Ir$_2$CoNi (No. 12) by PBEsol+DMFT → largest lasting magnetic moment of any d shell in the paramagnetic regime 0.825 μB, max. d-shell μ$_{inst}$ 1.643 μB, quasi-particle mass in units of the bare band mass 1.754